Formula, System, Method, Remark, Result
HF-mediated Al–P bond scission in the AlP model cluster Al(OH)2(H2O)-PH2 in water, "3 further explicit waters, etchant at 1 mol/L, a path on which the metal first binds the new group", r²SCAN-D4/SMD//B3LYP-D4, this method missed its lab check; includes the metal's uptake of water; the metal may hold too few waters, "Gibbs energy of the reactant complex relative to the separated reactants (25 °C) -25.0 kJ/mol; Gibbs energy of the first transition state relative to the separated reactants (Al-F forms and 3 H transfers, 25 °C) 12.4 kJ/mol; Gibbs energy of the first intermediate relative to the separated reactants (with the bond whole and a new group other than water on the metal, 25 °C) -56.4 kJ/mol; Gibbs energy of the second transition state relative to the separated reactants (H transfer, 25 °C) -25.0 kJ/mol; Gibbs energy of the second intermediate relative to the separated reactants (with the bond whole and a new group other than water on the metal, 25 °C) -99.8 kJ/mol; Gibbs energy of the product complex relative to the separated reactants (25 °C) -125.0 kJ/mol"
the aqueous cleavage of the Si-N bond of Si(NH2)2(OH)-NH2 (a cluster model of silicon nitride) by water (helped by NH3), "3 further explicit waters, etchant at 1 mol/L, direct path with no adduct", DLPNO-CCSD(T)/CBS//B3LYP-D4 plus ωB97M-V/SMD solvation, this method missed its lab check, "Gibbs energy of the reactant complex relative to the separated reactants (25 °C) 22.0 kJ/mol; Gibbs energy of the transition state relative to the separated reactants (Si-O forms, Si-N breaks and H transfer, 25 °C) 65.6 kJ/mol; Gibbs energy of the product complex relative to the separated reactants (25 °C) -31.0 kJ/mol"